Calculated properties

Q: What does r2SCAN on HSE06 geometries give for the point defect C_i in monoclinic hafnium oxide (charge -1, spin 1/2, about C1 symmetry, nucleus: Hf with 7 O at 2.04 to 2.28 Å and 1 C at 2.51 Å, 2.51 Å from the atom with the most spin) (remark: this charge is never the stable one; the isotropic part lacks core polarization)?
A: The A_iso(¹⁷⁷Hf) is -18.1 MHz and the ¹⁷⁷Hf dipolar HFC A_dip (A∥ = A_iso + 2A_dip) is 2.56 MHz.